Computed values

| Compound | Space group | Case | Functional | Remark | Result |
|---|---|---|---|---|---|
| O-deficient site (V_O) with added N close to the a-SiO2/a-InGaZnO4 interface | - | 0.3 Å into the amorphous SiO2 from interface 1 | HSE | one site in one model | net spin polarization N↑ − N↓ in charge state -1 0.00 μ_B; minimum bond length at the N atom (N–Si bond), charge state -1 1.74 Å; IAO charge of the N atom, charge state -1 -1.17 e |
| fcc-Ir(111)/H/fcc-Ir(111) with an interfacial H areal density of 6.9 nm⁻² | - | listed from the bottom up, close-packed rows parallel, the two leads aligned | r²SCAN + Landauer transport | this method missed its lab check on sharp joins of pure metals; an idealized interface | area-normalized resistance 0.134 fΩ m²; average electron reflection coefficient 20.2 %; Landauer conductance per unit area 1.506 ×10¹⁵ S/m² |
| gas-phase dissociative electron attachment e⁻ + LaH(NHMe)2 → La(NHMe)2⁻ + H | - | - | ωB97M-V//ωB97X-D3(BJ) | not checked against measurements | reaction threshold energy from thermochemistry at 0 K 2.38 eV |
| Si substituting for Co at the coincidence interface of Si-terminated CoSi2(111) with Ti(0001) | - | one antisite atom per 0.86 nm², matched at 7:12 surface cells, rotated by 10.9°, Ti strained by -2.2% and -2.2% | GGA-PBEsol | the same calculation in r2SCAN missed its lab check; an idealized interface, with no sites tried inside the Ti; the partner has distorted; the fracture surfaces are metastable; the interface was relaxed in a higher electronic state; the conductor would break within itself first | Rice–Wang ΔW_sep per antisite atom, antisite on the CoSi2 fracture surface (negative = embrittling) -1.01 eV |
| tungsten(III) chloride (WCl3) | R-3 | - | r²SCAN+rVV10//rev-vdW-DF2 | not checked against measurements; has imaginary modes; open d shells are described poorly without a U | enthalpy of formation at 298 K from solid W and Cl2 gas at 1 bar (harmonic approximation) -1.029 eV atom⁻¹ |
| native copper oxide modeled as Cu2O(100) with 5.6 bridging OH nm⁻² | - | reaction O-H* + Ru(tmm)(CO)3 → O-Ru(CO)3(tmm·H)* (Ru(tmm)(CO)3 = tricarbonyl(trimethylenemethane)ruthenium) at a full inhibitor layer of (dimethylamino)trimethylsilane (bound by SiMe3(NMe2) + H* → SiC3H9* + C2H7N; 2.8 per nm²), 1.43 nm² cell | rev-vdW-DF2//r²SCAN+rVV10 | not checked against measurements; from a constrained structure, not a true saddle | apparent activation energy relative to the separated reactants 3.77 eV; activation energy from the adsorbed state 4.05 eV; inhibitor-induced shift in transition-state energy (inhibited minus uninhibited surface, each at its best site) 3.38 eV |
| bixbyite indium(III) oxide | - | yttrium replacing indium (YIn), C2-symmetric In site, neutral, 1e20 defects/cm³ | HSE06 (partly with r²SCAN force constants) + T-matrix and Boltzmann transport | the same calculation in r2SCAN missed its lab check | lattice thermal conductivity at 300 K with defect scattering from the mass difference only 12.7 W/mK; phonon thermal conductivity at 300 K with defect-induced force-constant changes but no mass difference 12.6 W/mK |
| polar Pca2₁ Hf0.75Zr0.25O2 containing Ga on 6.25% of cation sites together with compensating O-site vacancies on 1.56% of O sites | - | stress-free, one quasi-random Hf23Zr7Ga2O63 cell, single domain, axis 1 the long one and 3 along the polarization as counted from fluorite | r²SCAN | not checked against measurements | e33 -1.23 C/m²; e31 -2.08 C/m²; e32 -1.59 C/m²; e15 -0.37 C/m²; e24 0.78 C/m² |
| amorphous indium gallium zinc oxide with an atomic ratio of In:Ga:Zn = 5:1:3 | - | nearest metal to an H on metal at an O vacancy holding one H (charge +1) | LAK ΔSCF on r²SCAN geometries | not checked against measurements; a learned potential made the glass; without the cell's charged background, about 0.2 eV higher per unit of positive charge | mean Ga 2p core-level binding-energy shift over 4 Ga sites (relative to the Ga mean in the defect-free film) 0.45 eV; Ga 2p CLS (min. of 4 Ga sites, site BE minus average Ga BE in the defect-free film) 0.21 eV; Eb(Ga 2p, highest of 4 Ga sites) − Eb(Ga 2p, defect-free film mean) 0.72 eV |
| amorphous indium gallium zinc oxide with an atomic ratio of In:Ga:Zn = 5:1:6 | - | Zn atom (neighbours O at 1.98, 1.98, 2.04, 2.08 and 2.43 Å; nearest metal Zn at 2.90 Å), defect-free, quenched sample 4 | LAK ΔSCF on r²SCAN geometries | not checked against measurements; a learned potential made the glass | ΔEB(Zn 2p) with respect to the pristine-film Zn average 0.08 eV |
| rhodium metal (Rh) | Fm-3m | in shear on (111) along [-1-12], other stresses relaxed | r²SCAN | - | length of the most stretched Rh–Rh bond at 17.5% shear strain 2.861 Å; length of the most stretched Rh–Rh bond at 21% shear strain 2.911 Å; length of the most stretched Rh–Rh bond at 24.5% shear strain 2.965 Å |
| zincite (zinc(II) oxide) | - | selenium replacing oxygen (SeO), charge +1, spin 1/2, about C1 symmetry | HSE | - | combined contribution of all oxygen atoms to the net spin magnetisation 0.36 electrons; combined contribution of all selenium atoms to the net spin magnetisation 0.53 electrons; combined contribution of all zinc atoms to the net spin magnetisation 0.11 electrons |
| a-In-Ga-O (cation ratio In:Ga = 2:1) | - | Ga atom (bonded to 4 O; 3.22 Å from the defect) at an O vacancy holding one H (charge +1; as H on metal; the missing O was bonded to 1 In and 2 Ga; nearest metals Ga at 2.1 Å, Ga at 2.5 Å, In at 3.1 Å, Ga at 3.2 Å and Ga at 3.6 Å) | r²SCAN | such values missed their lab check; a learned potential made the glass; the sign means little, as η is near 1 | ⁷¹Ga quadrupolar coupling constant C_Q 15.1 MHz; ηQ 0.99 |
| gas-phase silylation reaction Rh(CH2CHCH2)3 + Si2H6 → Rh(CH2CHCH2)2(SiH3) + SiH3CH2CHCH2 | - | - | PW6B95-D3(BJ)//ωB97X-D3(BJ) | not checked against measurements | enthalpy of reaction at 298 K -51.5 kJ mol⁻¹ |
| amorphous HfO2 surface bearing 6.7 OH groups per nm² | - | reaction [C5H9O2]* + HfCp(NMe2)3 → NMe2* + [C5H9O2]Hf(C5H5)(NMe2)2* (HfCp(NMe2)3 = (cyclopentadienyl)tris(dimethylamido)hafnium) at a full inhibitor layer of pivalic acid (bound by tBuCOOH + OH* → C5H9O2* + H2O; 3.3 per nm²), less one molecule per cell,, 1.19 nm² cell, gas at 10 Pa | transition-state theory on optB88-vdW//r²SCAN+rVV10 | not checked against measurements; a product has no bond to the surface, and might desorb; an unconfirmed saddle; one patch of a glass that a learned potential made; with estimated vibrations | log10 of the backward rate constant (s⁻¹) at 250 °C -4.6 |
| (101) surface of α-cristobalite SiO2 with a single-silanol density of 4.9 nm⁻² | - | O atom (in C4H13N2OZr; bonded to H and Zr; accepting an H bond from O) of the adsorbed product of the step O-Zr(NMe2)3* + H2O → O-Zr(NMe2)2(OH)* + HNMe2 (earlier: Zr(NMe2)4 binds at O-H and loses NMe2 as HNMe2), coverage 0.61 per nm² | PBEsol ΔSCF on r²SCAN+rVV10 geometries | not checked against measurements; the product may have lower forms | O 1s chemical shift referenced to the oxygen atom bonded to 2 H in the free H2O molecule -2.48 eV |